Simulation summary

[r²SCAN on r²SCAN+rVV10 geometries] bare Mo(110), C atom (in C4H10Al; bonded to 2 H, C and Al, and to Mo of the surface) of reacted AlEt3 (split into C4H10Al (on Mo) and C2H5 (on Mo)), coverage 0.89 per nm² (remark: other products may be lower): ground-state QTAIM charge of C = -0.69 e, final-state partial charge on C from Bader analysis, including the charge of the core hole = -1.35 e, ΔN_Bader of the adsorbate (core-hole state minus ground state, overestimates charge transfer) = 0.70
[r²SCAN on r²SCAN+rVV10 geometries] amorphous SiO2 with 4.1 OH per nm², C atom (in a molecule with no bond to the surface; bonded to 2 H and 2 C) of intact adsorbed Si(nPr)Cl3, coverage 0.69 per nm² (remark: one small patch, and a learned potential made the glass; the surface is metastable, as it has a lower form): ground-state QTAIM charge of C = 0.06 e, final-state partial charge on C from Bader analysis, including the charge of the core hole = -1.07 e, ΔN_Bader of the adsorbate (core-hole state minus ground state, overestimates charge transfer) = 0.05
[r²SCAN on r²SCAN+rVV10 geometries] uncovered (111) face of copper, C atom (bonded to 3 H and Si; one of 3 alike) of intact adsorbed SiMe3Cl, coverage 1.14 per nm² (remark: the hole is probably overscreened in this small cell): final-state partial charge on C from Bader analysis, including the charge of the core hole = -1.46 e, ΔN_Bader of the adsorbate (core-hole state minus ground state, overestimates charge transfer) = 0.31
[r²SCAN on r²SCAN+rVV10 geometries] pristine RuAl (110) facet, C atom (in C2H6Al; bonded to 3 H and Al) of reacted AlMe2Cl (split into C2H6Al (on Ru) and Cl (on Al and Ru)), coverage 1.00 per nm² (remark: other products may be lower): ground-state QTAIM charge of C = -0.74 e, final-state partial charge on C from Bader analysis, including the charge of the core hole = -1.35 e, ΔN_Bader of the adsorbate (core-hole state minus ground state, overestimates charge transfer) = 0.62
[r²SCAN on r²SCAN+rVV10 geometries] Al2O3(0001) (α phase, clean surface), C atom (bonded to 2 H and 2 C) of intact adsorbed EtCOOH, coverage 0.73 per nm² (remark: at best metastable, as a reacted form is lower): ground-state QTAIM charge of C = 0.03 e, final-state partial charge on C from Bader analysis, including the charge of the core hole = -1.08 e, ΔN_Bader of the adsorbate (core-hole state minus ground state, overestimates charge transfer) = 0.09
[r²SCAN on r²SCAN+rVV10 geometries] Si(100)-(2×1) with every dimer capped by one NH2 and one H, the NH2 groups aligned on one side of the row, C atom (in C5H8O2; bonded to H and 2 C) of reacted acetylacetone (enol) (inserted into a surface Si-Si bond), coverage 0.85 per nm² (remark: other products may be lower): ground-state QTAIM charge of C = 0.12 e, final-state partial charge on C from Bader analysis, including the charge of the core hole = -1.25 e, ΔN_Bader of the adsorbate (core-hole state minus ground state, overestimates charge transfer) = 0.21
[r²SCAN on r²SCAN+rVV10 geometries] amorphous Si3N4 surface with 4.3 NH2 and 4.3 NH groups per nm², C atom (in C4F5; bonded to 2 F and C) of reacted hexafluorobutadiene (split into C4F5 (on N) and F (on Si)), coverage 0.86 per nm² (remark: one small patch, and a learned potential made the glass; the surface is metastable, as it has a lower form; other products may be lower): ground-state QTAIM charge of C = 1.06 e
[r²SCAN on r²SCAN+rVV10 geometries] Ir(111) surface with a 1/4 ML (2×2) oxygen overlayer in fcc hollow sites, C atom (bonded to 3 H and Si; C-Si 1.86 Å; one of 5 alike) of intact adsorbed SiMe3(NHSiMe3), coverage 0.98 per nm²: ground-state QTAIM charge of C = -0.76 e, final-state partial charge on C from Bader analysis, including the charge of the core hole = -1.40 e, ΔN_Bader of the adsorbate (core-hole state minus ground state, overestimates charge transfer) = 0.29, range of initial-state C 1s core-level shifts among like atoms (max − min) = 0.38 eV
[r²SCAN on r²SCAN+rVV10 geometries] uncovered (0001) face of ruthenium, C atom (bonded to 4 C) of intact adsorbed tBuCOOH, coverage 0.99 per nm²: ground-state QTAIM charge of C = 0.10 e
[r²SCAN on r²SCAN+rVV10 geometries] bare MgO(100), C atom (in C2H6N; bonded to 3 H and N; one of 2 alike) of the adsorbed product of the step SiMe3(NMe2) → SiMe3* + NMe2*, coverage 0.71 per nm² (remark: the product may have lower forms): ground-state QTAIM charge of C = 0.38 e, final-state partial charge on C from Bader analysis, including the charge of the core hole = -0.75 e, ΔN_Bader of the adsorbate (core-hole state minus ground state, overestimates charge transfer) = 0.11
[r²SCAN on r²SCAN+rVV10 geometries] Si0.5Ge0.5(100)-(2×1) slab whose dimer atoms each carry one H, C atom (in C2H5O2; bonded to 3 H and C) of reacted acetic acid (turned into C2H5O2 (with H from the slab, on Si)), coverage 0.82 per nm² (remark: one random arrangement of the alloy; other products may be lower): ground-state QTAIM charge of C = 0.01 e, final-state partial charge on C from Bader analysis, including the charge of the core hole = -1.08 e, ΔN_Bader of the adsorbate (core-hole state minus ground state, overestimates charge transfer) = 0.12
[r²SCAN on r²SCAN+rVV10 geometries] (-111)-oriented monoclinic HfO2 after surface hydroxylation (2.3 × 10¹⁴ terminal and 2.3 × 10¹⁴ bridging OH groups/cm²), C atom (in C4H10O3P; bonded to 2 H, C and P) of reacted BuPO3H2 (split into C4H10O3P (on Hf) and H (on O)), coverage 0.76 per nm² (remark: other products may be lower): ground-state QTAIM charge of C = -0.65 e, final-state partial charge on C from Bader analysis, including the charge of the core hole = -1.37 e, ΔN_Bader of the adsorbate (core-hole state minus ground state, overestimates charge transfer) = 0.13
[DFT-r2SCAN] 4H-SiC, Al atom occupying a Si lattice site, 4H polytype, charge -1, on the Si site with 4 C at 1.89 to 1.90 Å: ⟨q_Bader⟩ over 4 C atoms at 2.0 Å from the defect centre = -2.79 e, ⟨q_Bader⟩ over 11 Si atoms at 3.1 Å from the defect centre = 2.73 e
[r²SCAN on r²SCAN+rVV10 geometries] TiN(111) with a complete O monolayer at the would-be N positions and 1/3 ML of H bound to O, C atom (bonded to 3 H and In; one of 3 alike) of intact adsorbed InMe3, coverage 1.08 per nm² (remark: an idealized termination; the hole is probably overscreened in this small cell): final-state partial charge on C from Bader analysis, including the charge of the core hole = -1.22 e, ΔN_Bader of the adsorbate (core-hole state minus ground state, overestimates charge transfer) = 0.26
[DFT-r2SCAN] β-Ga2O3 in C2/m, C on O's site next to a vacancy of O, charge +2, on the O site with 4 Ga at 1.87 to 2.08 Å and the O site with 3 Ga at 1.84 to 1.94 Å, atom: C with 1 O at 1.57 Å and 3 Ga at 1.94 to 2.00 Å, part of the defect: C Bader charge q (ground state) = -0.73 e
[DFT-r2SCAN] PtAl2 in Fm-3m, interstitial C, most stable site, C next to 1 Pt and 4 Al, host Pt displaced off the lattice sites: Bader charge on C = -2.29 e, C Bader volume = 17.4 Å3
[r²SCAN on r²SCAN+rVV10 geometries] hydroxylated monoclinic ZrO2(-111), with 4.5 bridging OH per nm², C atom (in C12H33HfN4; bonded to 2 H, N and C; one of 4 alike) of reacted Hf(NEtMe)4 (turned into C12H33HfN4 (with H from the slab, on O and Zr)), coverage 0.75 per nm² (remark: other products may be lower): ground-state QTAIM charge of C = 0.40 e, final-state partial charge on C from Bader analysis, including the charge of the core hole = -0.72 e, ΔN_Bader of the adsorbate (core-hole state minus ground state, overestimates charge transfer) = 0.14, range of initial-state C 1s core-level shifts among like atoms (max − min) = 0.25 eV
[r²SCAN on r²SCAN+rVV10 geometries] pristine AlN (10-10) facet, C atom (bonded to H and 2 C; one of 5 alike) of intact adsorbed MgCp2, coverage 1.08 per nm² (remark: partly dissociated, with a bond stretched by over 18%): ground-state QTAIM charge of C = -0.17 e, final-state partial charge on C from Bader analysis, including the charge of the core hole = -1.25 e, ΔN_Bader of the adsorbate (core-hole state minus ground state, overestimates charge transfer) = 0.19, range of initial-state C 1s core-level shifts among like atoms (max − min) = 0.46 eV
[r²SCAN on r²SCAN+rVV10 geometries] gaseous (hexafluoroacetylacetonato)(vinyltrimethylsilane)copper (Cu(hfac)(vtms)), C atom (bonded to 3 H and Si; one of 3 alike), isolated molecule: ground-state QTAIM charge of C = -0.67 e, final-state partial charge on C from Bader analysis, including the charge of the core hole = -1.38 e, range of initial-state C 1s core-level shifts among like atoms (max − min) = 0.23 eV
[r²SCAN on r²SCAN+rVV10 geometries] hydroxylated bixbyite In2O3(111) surface with 3.4 bridging OH groups per nm², C atom (in C6H6N; bonded to N and 2 C) of the adsorbed product of the step OH* + aniline → NHPh* + H2O, coverage 0.56 per nm² (remark: the product may have lower forms): ground-state QTAIM charge of C = 0.48 e, final-state partial charge on C from Bader analysis, including the charge of the core hole = -0.78 e, ΔN_Bader of the adsorbate (core-hole state minus ground state, overestimates charge transfer) = 0.25
[r²SCAN on r²SCAN+rVV10 geometries] uncovered (110) face of tungsten, C atom (in C6H15O3Si; bonded to 2 H, O and C; C-O 1.43 Å, C-C 1.51 Å) of reacted Si(OEt)4 (split into C6H15O3Si (on W) and C2H5O (on W)), coverage 0.88 per nm² (remark: other products may be lower; the hole is probably overscreened in this small cell): final-state partial charge on C from Bader analysis, including the charge of the core hole = -0.54 e, ΔN_Bader of the adsorbate (core-hole state minus ground state, overestimates charge transfer) = 0.54
[r²SCAN on r²SCAN+rVV10 geometries] uncovered (111) face of rhodium, C atom (in C8H10O2Ru; bonded to 3 C and Ru; one of 2 alike) of the adsorbed product of the step Ru(dmbd)(CO)3 → Ru(dmbd)(CO)2* + CO* (dmbd = 2,3-dimethylbutadiene), coverage 1.01 per nm² (remark: the product may have lower forms): ground-state QTAIM charge of C = -0.10 e, range of initial-state C 1s core-level shifts among like atoms (max − min) = 0.10 eV
[r²SCAN on r²SCAN+rVV10 geometries] amorphous Ta2O5 with 4.7 OH per nm², C atom (in C2H6Al; bonded to 3 H and Al; one of 2 alike) of the adsorbed product of the step O-H* + AlMe3 → O-AlMe2* + CH4, coverage 0.79 per nm² (remark: one small patch, and a learned potential made the glass; the surface is metastable, as it has a lower form; the product may have lower forms): ground-state QTAIM charge of C = -0.70 e, final-state partial charge on C from Bader analysis, including the charge of the core hole = -1.36 e, ΔN_Bader of the adsorbate (core-hole state minus ground state, overestimates charge transfer) = 0.09, range of initial-state C 1s core-level shifts among like atoms (max − min) = 0.17 eV
[r²SCAN on r²SCAN+rVV10 geometries] gaseous 1-isopropylcyclopentadiene (iPrCpH), C atom (bonded to H and 3 C), isolated molecule: ground-state QTAIM charge of C = 0.09 e, final-state partial charge on C from Bader analysis, including the charge of the core hole = -1.07 e